| formula | symmetry | system | theory | remark | result |
|---|---|---|---|---|---|
| Ir2 Pd1 Y3 | No. 65 | neutral Ir vacancy defect (Vac_Ir), supercell of 24 atoms | v2-sregTM | - | D(E) averaged from about 0.4 eV below to about 0.4 eV above EF 0.503 states/eV per atom |
| WAl5 | P6322 | Ir substituting for W, 1 in 8 | r2SCAN-L | - | D(E) averaged from about 0.4 eV below to about 0.4 eV above EF 0.227 states/eV per atom |
| Fe1 Hf1 Mn1 Zr1 | No. 216 | neutral antisite Zr on the Fe sublattice (Zr_Fe), supercell of 32 atoms | r²SCAN | - | D(E) averaged from about 0.4 eV below to about 0.4 eV above EF 0.664 states/eV per atom; M_tot per cell 0.002 Bohr magnetons; maximum atom-resolved spin moment 0.001 Bohr magnetons |
| moncheite (PtTe2) | - | Pt-site Na (Na_Pt), 1 out of 9 | GGA-PBEsol | - | D(E) averaged from about 0.4 eV below to about 0.4 eV above EF 0.460 states/eV per atom |
| Ag3 Ca1 Sr2 | No. 164 | - | HSE | - | D(E) averaged from about 0.4 eV below to about 0.4 eV above EF 0.630 states/eV per atom |
| A15 Cr3Ir | - | - | HSE | - | D(E) averaged from about 0.4 eV below to about 0.4 eV above EF 0.875 states/eV per atom |
| Ga1 Mg1 Pd1 | No. 187 | neutral antisite Mg on the Ga sublattice (Mg_Ga), supercell of 36 atoms | r2SCAN+SOC | - | D(E) averaged from about 0.4 eV below to about 0.4 eV above EF 0.300 states/eV per atom |
| La2 P2 Pt1 Rh1 | No. 156 | - | r2SCAN+SOC | - | D(E) averaged from about 0.4 eV below to about 0.4 eV above EF 0.446 states/eV per atom |
| Au2 Ga2 Sb1 | No. 194 | neutral antisite Sb on the Au sublattice (Sb_Au), supercell of 30 atoms | HSE | - | D(E) averaged from about 0.4 eV below to about 0.4 eV above EF 0.304 states/eV per atom |
| Co2 Ni5 Pd7 | No. 156 | - | HISS | - | D(E) averaged from about 0.4 eV below to about 0.4 eV above EF 0.380 states/eV per atom; degree of spin polarisation around EF -41.90 %; maximum atom-resolved spin moment 1.962 Bohr magnetons |
| ZnW8N9 | R3m | far pair | N12 | doubtful: the average over energy may be far from the value at the Fermi level itself, and can even change the other way | D(E) averaged from about 0.4 eV below to about 0.4 eV above EF 0.447 states/eV per atom |
| Ce2 F2 Se1 Te1 | No. 99 | - | GGA-PBEsol | - | D(E) averaged from about 0.4 eV below to about 0.4 eV above EF 2.293 states/eV per atom; degree of spin polarisation around EF 88.25 %; maximum atom-resolved spin moment 0.950 Bohr magnetons; energy of mixing ΔE_mix (reference states: CeTeF and CeSeF, both in space group P4/nmm) 25.95 meV/atom |
| Chevrel-phase NpMo6Se8 | - | - | r²SCAN | - | D(E) averaged from about 0.4 eV below to about 0.4 eV above EF 0.390 states/eV per atom; degree of spin polarisation around EF 34.77 %; maximum atom-resolved spin moment 3.485 Bohr magnetons |
| Si2 Ta1 | No. 151 | Si-site Fe (Fe_Si), 1 out of 18 | r²SCAN | - | D(E) averaged from about 0.4 eV below to about 0.4 eV above EF 0.292 states/eV per atom; degree of spin polarisation around EF -9.19 %; M_tot per cell 3.164 Bohr magnetons; maximum atom-resolved spin moment 2.905 Bohr magnetons |
| Al1 Cr1 La6 O2 | No. 225 | - | PBEsol+SOC | - | D(E) averaged from about 0.4 eV below to about 0.4 eV above EF 0.947 states/eV per atom; maximum atom-resolved spin moment 3.722 Bohr magnetons; max. abs. orbital moment on a single atom 0.034 Bohr magnetons |
| Cu1 Sr2 | No. 62 | Sr-site Ca (Ca_Sr) (site 1 of 2), 1 out of 16 | r²SCAN | - | D(E) averaged from about 0.4 eV below to about 0.4 eV above EF 0.811 states/eV per atom |
| Ta5Te4 | I4/m | - | MS1 | - | D(E) averaged from about 0.4 eV below to about 0.4 eV above EF 0.562 states/eV per atom |
| Al1 Ti1 | No. 156 | - | HSE | - | D(E) averaged from about 0.4 eV below to about 0.4 eV above EF 0.644 states/eV per atom |
| Bi3Se4 | R-3m | Ti substituting for Bi (site 1 of 2), 1 in 12 | r2SCAN+D3(BJ)-ATM | - | D(E) averaged from about 0.4 eV below to about 0.4 eV above EF 0.466 states/eV per atom; degree of spin polarisation around EF 20.56 %; M_tot per cell 1.883 Bohr magnetons; maximum atom-resolved spin moment 1.338 Bohr magnetons |
| Au1 Bi2 Zr6 | No. 157 | - | BLYP | - | D(E) averaged from about 0.4 eV below to about 0.4 eV above EF 0.817 states/eV per atom |
| δ-WN | No. 187 | - | AM05 | - | D(E) averaged from about 0.4 eV below to about 0.4 eV above EF 0.515 states/eV per atom |
| In1 Mg5 Zn2 | No. 69 | - | GGA-PBEsol | - | D(E) averaged from about 0.4 eV below to about 0.4 eV above EF 0.373 states/eV per atom |
| Al1 Bi1 La6 | No. 123 | Al-site Sn (Sn_Al), 1 out of 4 | HSE | - | D(E) averaged from about 0.4 eV below to about 0.4 eV above EF 1.014 states/eV per atom |
| Ga9 Sr5 | No. 166 | - | r²SCAN | - | D(E) averaged from about 0.4 eV below to about 0.4 eV above EF 0.360 states/eV per atom |